Calculated properties

Crystal	Space group	Case	Theory	Result
Lu7Ni2Te2	Imm2	-	r²SCAN	electron occupation of the 5d subshell per lutetium atom 2.2; centroid of the occupied Lu 5d PDOS (E$_{F}$ = 0) -1.98 eV; electron occupation of the 4f subshell per lutetium atom 14; centroid of the occupied Lu 4f PDOS (E$_{F}$ = 0) -5.12 eV; electron occupation of the 3d subshell per nickel atom 8.8; centroid of the occupied Ni 3d PDOS (E$_{F}$ = 0) -2.16 eV
CaAu2Si2	I4/mmm	-	r²SCAN	wavelength of the reflectance dip 610 nm; reflectance at the dip 40 %
Ag$_{2}$Pd$_{3}$Se$_{2}$	No. 12	-	r²SCAN	ΔH$_{f}$ -0.16 eV/atom
C$_{4}$Ta$_{3}$Zr	No. 221	-	r²SCAN	shear modulus 223 GPa; tensile modulus 540 GPa; Poisson's ratio ν 0.21; volumetric mass density 12.3 g/cc; B 311 GPa; elastic anisotropy (universal index) 0.17
CuGa$_{2}$Y	No. 166	-	r²SCAN	electron occupation of the 4p subshell per gallium atom 2.4; centroid of the occupied Ga 4p PDOS (E$_{F}$ = 0) -2.85 eV
Co$_{2}$PdPtSi$_{2}$	No. 99	-	r²SCAN	B 218 GPa
SbSe$_{3}$Y$_{4}$	No. 65	-	r2SCAN+rVV10	450 nm reflectance 22 %; 550 nm reflectance 19 %; 633 nm reflectance 27 %; 650 nm reflectance 32 %
AgGa$_{5}$La$_{6}$	No. 71	-	r²SCAN	DOS(E$_{F}$) 0.86 per eV per atom
pyrochlore O$_{7}$Ru$_{2}$Tm$_{2}$	-	-	r²SCAN	Weiss constant θ without 4f-electron moments -410 K
Rb3LaU2S6	C2/m	-	HSE06	calculated lowest direct bandgap 0.80 eV
LaOs4Sb12	Im-3	121Sb Mössbauer spectrum	r²SCAN	isomeric shift of Sb referred to InSb 0.08 mm/s; Sb quadrupole coupling constant 8.84 mm/s; principal EFG component V$_{zz}$ at the Sb site -20.2 ×10²¹ V/m²; (V$_{xx}$ − V$_{yy}$)/V$_{zz}$ at the Sb site 0.41
AuK$_{3}$Te	No. 63	-	r2SCAN+rVV10	electron occupation of the 3p subshell per potassium atom 6.0; occupied K 3p band centre relative to the VBM -13.68 eV; electron occupation of the 5d subshell per gold atom 9.9; occupied Au 5d band centre relative to the VBM -2.27 eV; electron occupation of the 5s subshell per tellurium atom 1.8; occupied Te 5s band centre relative to the VBM -8.95 eV